DFT results

With r2SCAN, we obtain for ZnAsInS$_{4}$ (Imma, orthorhombic) (remark: doubtful) a harmonic average of the effective mass of holes over crystal directions of 0.746 m_0.

Calculations on Ag$_{2}$WSe$_{4}$ (I$\bar{4}$2m, tetragonal) with SCAN yield a harmonic average of the effective mass of holes over crystal directions of 0.684 m_0.

Calculations on Hg3PbS3Te (Pmn21) with LDA yield a harmonic average of the effective mass of holes over crystal directions of 0.494 m_0.

Calculations on Sc$_{2}$Se$_{3}$ (R$\bar{3}$, rhombohedral) with r2SCAN yield a harmonic average of the effective mass of holes over crystal directions of 0.350 m_0.

Calculations on Be$_{2}$STe (I$\bar{4}$2d, tetragonal) with r2SCAN yield a harmonic average of the effective mass of holes over crystal directions of 0.551 m_0.

Calculations on LiTaOsSn (F$\bar{4}$3m, cubic) with MS0 yield a harmonic average of the effective mass of holes over crystal directions of 0.475 m_0.

With vdW-DF-cx, we obtain for Cs$_{2}$LiSb (F$\bar{4}$3m, cubic) a harmonic average of the effective mass of holes over crystal directions of 0.749 m_0.

Calculations on B$_{4}$P$_{2}$AsSb (P$\bar{4}$m2, tetragonal) with TM yield a harmonic average of the effective mass of holes over crystal directions of 0.252 m_0.

Calculations on Li$_{2}$PtS$_{2}$ (Cmc2$_{1}$, orthorhombic) with r2SCAN yield a harmonic average of the effective mass of holes over crystal directions of 1.003 m_0.

Calculations on Mg3BeSeTe3 (Pmm2) with r2SCAN-L (remark: doubtful) yield a harmonic average of the effective mass of holes over crystal directions of 0.572 m_0.

Calculations on AgCd$_{2}$GaTe$_{4}$ (I$\bar{4}$2m, tetragonal) with mBJ yield a harmonic average of the effective mass of holes over crystal directions of 0.365 m_0.

Calculations on ScAlF$_{6}$ (Fm$\bar{3}$m, cubic) with PBEsol (remark: doubtful) yield a harmonic average of the effective mass of holes over crystal directions of 2.954 m_0.